Calculated properties

With TASK, we obtain for tungsten substituting for gallium together with added hydrogen near the amorphous SiO2/amorphous InGaZnO4 interface (2.7 Å into the amorphous InGaZnO4 from interface 1) (remark: one site in one model; one charge is only metastable; the glass itself may hold the carrier; the same calculation in HSE06 missed its lab check) a transition level above valence band of amorphous InGaZnO4 (+1/0) of 2.91 eV.

With DFT-r2SCAN, we obtain for a vacant O site with NH introduced, near the interface of amorphous Al2O3 on amorphous InGaZnO4 (2.0 Å into the amorphous Al2O3 from interface 1) (remark: one site in one model; one charge is only metastable; the glass itself may hold the carrier; the same calculation in HSE06 missed its lab check) a transition level above valence band of amorphous InGaZnO4 (+1/0) of 0.27 eV.

Calculations on O vacancy in the vicinity of the a-InGaZnO4/a-HfO2 interface (4.1 Å into the amorphous InGaZnO4 from interface 2, at a site bonded to 1 Ga + 3 In) with DFT-HSE06 (remark: one site in one model; a metastable level; the glass itself may hold the carrier; this method missed its lab check) yield a transition level above valence band of amorphous InGaZnO4 (+1/0) of 2.53 eV, a transition level below conduction band of amorphous InGaZnO4 (+1/0) of 0.10 eV, a transition level above valence band of amorphous HfO2 (+1/0) of 1.98 eV and a transition level below conduction band of amorphous HfO2 (+1/0) of 3.57 eV.